Computed values

At the CCSD(T)//ωB97X-D3(BJ) level, the gas-phase ligand exchange RhF6 + AlCl3 → RhClF5 + AlCl2F (remark: not checked against measurements) shows a ΔH_rxn at 298 K of -70.7 kJ mol⁻¹.
According to r2SCAN+rVV10, Si(OEt)4 adsorbed on a free monolayer of h-BN (non-dissociative adsorption, θ = 0.74 nm⁻²) has a Bader charge on the adsorbate (net, positive for electron loss) of -0.02 e and a VL shift upon adsorption of -0.49 eV.
According to CCSD(T)//ωB97X-D3(BJ), the gas-phase dissociative electron attachment e⁻ + OEt → C2H5⁻ + O (parent molecule: ethoxyl radical) (remark: not checked against measurements; a structure keeps a stray imaginary mode) has a 0 K thermochemical threshold energy of 4.10 eV.
At the binary-encounter-Bethe (BEB) theory on Hartree-Fock orbitals with an ωB97M-V threshold level, gaseous RhHCl (name: chlorohydridorhodium) (remark: not checked against measurements; Hartree-Fock's electronic state may differ from DFT's) shows a peak electron-impact TICS of 9.29 Å² and an electron kinetic energy at the ionisation cross-section peak (E_peak) of 74 eV.
At the PBE0-D3(BJ)//ωB97X-D3(BJ) level, the gas-phase dissociative ionization e⁻ + HfEt(NMe2) → Hf(NMe2)⁺ + C2H5 + 2 e⁻ (remark: not checked against measurements; the spin-orbit correction may lower a closed shell slightly too much) shows a 0 K thermochemical threshold energy of 8.62 eV.
According to r2SCAN+rVV10, the band of the bend of OH bonded to two Hf (the higher in wavenumber of 2 such; 2 modes per cell) at the reacting site before the step O-H* + Hf(OMe)4 → O-Hf(OMe)3* + MeOH on hydroxylated monoclinic HfO2(-111) with terminal and bridging OH densities of 2.3 and 2.3 nm⁻² respectively (cell area 1.3 nm²) (remark: such values missed their lab check in r2SCAN+rVV10) has a min. harmonic freq. in the band of 1081 cm⁻¹ and a harmonic vibrational frequency of the band's highest mode of 1089 cm⁻¹.
At the r²SCAN level, an O atom (bonded to 2 In and 2 Ga; 3.68 Å from the defect) at interstitial H (charge +1; as a hydroxyl; nearest metals Ga at 2.4 Å, Ga at 2.5 Å, In at 2.5 Å, In at 2.6 Å and Ga at 3.1 Å) in amorphous In-Ga oxide (In:Ga = 1:1) (remark: not checked against measurements; a learned potential made the glass; without the cell's charged background, about 0.2 eV higher per unit of positive charge; with the core hole its sign may differ) shows an initial-state oxygen 1s core-electron binding energy minus its mean value in the film without defects of 0.01 eV and an O 1s BE shift (initial state only, same atom, defective minus pristine) of 0.04 eV.
According to r2SCAN ΔSCF, an O atom (neighbours Ga at 1.83 Å (which has 4 O), Ga at 1.93 Å (5 O), Ga at 1.99 Å (5 O); 2.71 Å from the defect) at an O vacancy (charge +2; the missing O was bonded to 1 In and 2 Ga; nearest metals In at 2.0 Å, Ga at 2.7 Å, Ga at 3.0 Å, Ga at 3.2 Å and Ga at 3.7 Å) in low-density amorphous InGaZnO4 (4.75 g/cm³) (remark: not checked against measurements; a learned potential made the glass; includes a lasting rearrangement of the glass; without the cell's charged background, about 0.2 eV higher per unit of positive charge) has an O 1s XPS binding energy shift vs. the mean over O atoms in the defect-free film of 0.21 eV.
According to harmonic transition-state theory on RPBE//rev-vdW-DF2, the reaction Mo(CH2CHCH2)Cp(CO)2* → Mo(CH2CHCH2)(CO)2* + (Cp)* on Mo(110) precovered with 11.4 H per nm² (surface cell area 1.75 nm²) (remark: a lower path may have been missed; only an estimate, as no saddle converged; may be too fast, as any rise to the separated fragments isn't counted; DFT didn't follow the whole path) has a common logarithm of the reaction probability per surface collision from the gas phase at 300 °C, layer blocking not included of -34.7.
At the B2GP-PLYP-D3(BJ)//ωB97X-D3(BJ) level, the reaction Os(OH)4(g) + e⁻ → Os(OH)3⁻(g) + OH(g) (remark: not checked against measurements; a ground state's spin is unsure) shows a 0 K thermochemical threshold energy of 1.84 eV.
According to LAK, tetragonal intermetallic LiRuSn4 (I4/mcm) (at the r2SCAN equilibrium geometry) has a specific Sharvin conductance, (001) plane of 0.453 ×10¹⁵ S/m², a specific Sharvin conductance, (100) plane of 0.268 ×10¹⁵ S/m², a specific Sharvin conductance, (110) plane of 0.260 ×10¹⁵ S/m², a specific Sharvin conductance, (101) plane of 0.352 ×10¹⁵ S/m² and a specific Sharvin conductance, (111) plane of 0.321 ×10¹⁵ S/m².
At the r2SCAN ΔSCF level, an In atom (with a share of the trapped electrons; neighbours O at 2.19, 2.28, 2.39 and 2.47 Å; nearest metal In at 2.80 Å; 2.52 Å from the defect) at interstitial H (charge -1; as a hydroxyl; nearest metals Zn at 2.2 Å, In at 2.5 Å, In at 2.6 Å, Ga at 2.7 Å and Zn at 2.7 Å) in amorphous In-Ga-Zn oxide (In:Ga:Zn = 2:2:1) (remark: not checked against measurements; a learned potential made the glass; metals trap two of the electrons, and in HSE06 such forms are almost never as stable as charge +1; includes a lasting rearrangement of the glass; without the cell's charged background, about 0.2 eV higher per unit of positive charge) shows an In 3d XPS binding energy shift vs. the mean over In atoms in the defect-free film of 0.02 eV.
According to r2SCAN+rVV10//rev-vdW-DF2, the reaction Ru(tmm)(CO)3(g) + 4 SiHCl3(g) → RuSi(s) + 3 SiCl4(g) + 2 C2H2(g) + 3 CO(g) + 3 H2(g) (tmm: trimethylenemethane) (remark: this method missed its lab check, putting depositions too far uphill) has a reaction energy without zero-point or thermal corrections of 6.16 eV, a reaction free energy at 200 °C with each gas at 1 bar of 1.80 eV, a reaction free energy at 300 °C with each gas at 1 bar of 1.02 eV and a reaction free energy at 400 °C with each gas at 1 bar of 0.24 eV.
At the r2SCAN+rVV10//rev-vdW-DF2 level, SiHF adsorbed on Ti5Si3(0001) exposing both Si and Ti atoms (remark: the same calculation in rev-vdW-DF2 missed its lab check; run without spin, with rev-vdW-DF2's change with spin added; the program warned about an electronic state) shows a formation energy referenced to gas-phase HF, SiH4 and H2 of -2.62 eV.
According to r2SCAN+rVV10, monoclinic Hf0.5Zr0.5O2, space group P21/c, doped with gallium (6.25% of cation sites) and containing 1.56% compensating oxygen vacancies (coherent with the (111) plane of the polar phase at -2% biaxial strain, in its own most stable orientation, one SQS supercell (Hf15Zr15Ga2O63)) (remark: the monoclinic phase is strongly distorted) has a cell volume normalised by the number of cation sites of 34.20 Å³ and a mean in-plane stress (tensile positive) of -2.6 GPa.
At the r2SCAN+rVV10 level, a (001) superlattice of rutile TiO2 and SiO2 (1 and 1 cation planes in turn, stress-free, space group Cmmm, the ideal rutile cell's axes a ≤ b) (remark: this method missed its lab check; undoped rutile TiO2 comes out much too soft) shows a soft phonon frequency for polarization along a of 261 cm⁻¹, a b-axis soft-mode frequency of 261 cm⁻¹, a soft-mode frequency along the c axis of 130 cm⁻¹, a fraction of the a-axis ionic permittivity due to the soft mode of 0.59, a b-axis soft-mode contribution normalized to the b-axis ionic dielectric constant of 0.59 and a fraction of the c-axis ionic permittivity due to the soft mode of 0.89.
At the RPBE//rev-vdW-DF2 level, the elementary step Al(CH3)2ClI* + * → Al(CH3)2I* + Cl* on θ-CuAl2(001) with Al termination (remark: this method puts whole depositions too far uphill) shows a reaction energy for separately adsorbed reactants and products of 0.03 eV.
According to HSE06 on r2SCAN geometries, an O atom (bonded to 3 In and 1 Ga at 1.85 to 2.31 Å) in amorphous multicomponent oxide with In, Ga and Zn cations in a mole ratio of 2:3:1 (no defects, quench #1) (remark: such values missed their lab check; a learned potential made the glass) has a ¹⁷O QCC (C_Q) of 2.81 MHz.
According to HSE, V_N near the interfaces of SiO2 on polar-terminated GaN (1.3 Å into the GaN from interface 1 (Ga-face (0001) GaN against SiO2), site bonded to 4 Ga) (remark: one site in one model; this method missed its lab check) has an isotropic part of the 69Ga hyperfine tensor at the atom with the largest spin, charge state -2 of 2331.8 MHz.
At the optB88-vdW//rev-vdW-DF2 level, the loss of one H atom from adsorbed HfHCl to the Hf/N-terminated HfN(100) surface, leaving HfCl* and H* (remark: the same calculation in rev-vdW-DF2 missed its lab check) shows an Ea from the adsorbed reactant of 1.38 eV.
At the rev-vdW-DF2 level, SiMe2(NMe2)2 adsorbed on bare Ir(111) (non-dissociative adsorption, θ = 0.98 nm⁻²) shows a shortest N-Ir bond length between adsorbate and surface of 2.30 Å.
At the GGA-PBEsol level, cubic indium phosphide InP (F-43m) ((111)[-1-12] shear loading, all other σij = 0) (remark: the same calculation in r2SCAN missed its lab check; in r2SCAN an instability sets in before the peak) shows a theoretical shear strength at the first true-stress peak of 7.88 GPa.
At the ωB97M-V//PBE0-D3(BJ) level, the gas-phase reaction CH3N(CH3)CH2CH2NCH2 → HN(CH3)2 + CH2CHNCH2 (remark: not checked against measurements) shows an enthalpy of reaction at 298 K of 65.6 kJ mol⁻¹.
According to B2GP-PLYP-D3(BJ)//ωB97X-D3(BJ), the gas-phase dissociative electron attachment e⁻ + InMe(NH2)2 → In(NH2)2 + CH3⁻ (remark: not checked against measurements) has a 0 K thermochemical threshold energy of 2.72 eV.
According to rev-vdW-DF2, the band of the O-H stretch of weakly hydrogen-bonded OH bonded to Si (one mode per cell) at the reacting site after the step O-H* + SiH2I2 → O-SiH2I* + HI on a-SiO2 (4.1 OH/nm²) (cell area 1.5 nm²) (remark: one small patch, and a learned potential made the glass; the product may have lower forms) has a ⟨d⟩ of the stretching bonds of 0.982 Å.
According to GGA-PBEsol, TiO2 anatase ((001) film strained 50% of the way to the lattice of CaRuO3, space group I41/amd, the ideal anatase cell's axes a ≤ b, single domain at 0 K and fixed strain) (remark: the same calculation in r2SCAN+rVV10 missed its lab check) has an effective dielectric constant perpendicular to the film plane over a ±1 MV/cm field range of 29.4, an out-of-plane induced polarization at 1 MV/cm of 2.52 μC/cm2 and an electrostatic energy density stored at 1 MV/cm along the film normal of 1.26 J/cm³.
At the r²SCAN level, a Ga atom (neighbours O at 1.82, 1.83, 1.87 and 1.90 Å; nearest metal Zn at 3.03 Å; 4.18 Å from the defect) at interstitial H (charge 0; as H on metal; nearest metals Zn at 1.7 Å, Ga at 1.9 Å, Ga at 2.7 Å, Zn at 2.9 Å and Ga at 2.9 Å) in a-Ga-Zn-O (cation ratio Ga:Zn = 1:2) (remark: a learned potential made the glass; the structure isn't a minimum in HSE06; this method's Ga and In couplings were 30 to 70% too small in two measured radicals; the isotropic part lacks core polarization; this form is never the stable one in HSE06) shows an isotropic hyperfine parameter for ⁶⁹Ga of 23.4 MHz, a ⁶⁹Ga hyperfine tensor principal component with the smallest absolute value of 19.4 MHz, a ⁶⁹Ga HFC tensor principal value of intermediate magnitude of 19.8 MHz and a largest-magnitude ⁶⁹Ga A-tensor principal component of 31.0 MHz.
At the optB88-vdW//r2SCAN+rVV10 level, HfI4 adsorbed on a full inhibitor layer of trimethoxy(propyl)silane (bound by Si(nPr)(OMe)3 → SiC6H15O3* + ½ H2; 1.9 per nm²) on clean ruthenium (0001) surface (1.57 nm² supercell) (remark: not checked against measurements) shows a molecular adsorption energy, E(surface + molecule) − E(surface) − E(molecule) of -0.85 eV.
At the r²SCAN level, an extra aluminum atom in a borosilicate glass with four B to 15 Si atoms (charge +1 e, most stable site in each amorphous cell, cell-averaged) (remark: this method missed its lab check; the glass is a bond-switching model) shows a NN distance around Al of 1.69 Å.
At the r2SCAN with spin–orbit coupling + Boltzmann transport with a constant relaxation time level, Lu2Pd2Pb (P4/mbm) (r2SCAN structure) (remark: the same calculation in r2SCAN missed its lab check on Hall coefficients for a constant mean free path) shows an ordinary Hall coefficient R0 at 295 K in a weak field parallel to a (negative for electron-like carriers) of 1.59 ×10⁻¹⁰ m³/C, an ordinary weak-field Hall coefficient at 295 K with the field along the c axis (negative for electron-like carriers) of -2.49 ×10⁻¹⁰ m³/C and an orientation-averaged normal Hall coefficient at 295 K (low field, negative for n-type conduction) of 0.232 ×10⁻¹⁰ m³/C.
According to ωB97M-V/C-PCM//B3LYP-D4, the aqueous oxidation of the Si-Si bond of SiH(OSiH3)(SiH3)-SiH3 (a cluster model of silicon's native oxide) by HO2⁻ (reactants plus 3 explicit H2O, etchant conc. 1 M, multistep oxidative route) (remark: this method missed its lab check; the change with temperature is unreliable) has a log10 of the reaction rate per bond in 1/s from the Eyring equation at 80 °C with 1 M etchant of 7.2.
According to GGA-PBEsol, rutile TiO2 with 1 Al for Ti and 1 interstitial H in 8 formula units (lowest arrangement found, (101) film clamped to the lattice of SnO2, space group P1, the ideal rutile cell's axes, single domain at 0 K and fixed strain) (remark: the same calculation in r2SCAN+rVV10 missed its lab check; for one orientation of the dopants; the cell is polar, so this may be a frozen ferroelectric's response; undoped rutile TiO2 comes out much too soft) has an effective dielectric constant perpendicular to the film plane over a ±1 MV/cm field range of 66.1, an out-of-plane induced polarization at 1 MV/cm (stiffer sense) of 5.69 μC/cm2 and an electrostatic energy density stored at 1 MV/cm in the dielectrically stiffer direction along the film normal of 2.83 J/cm³.